DFT results

We ran HSE06 hybrid DFT on CGeSi10 in Cm and found that its formation energy referenced to the P3m1 phases of Si5C and Si5Ge is -1.169 meV atom⁻¹.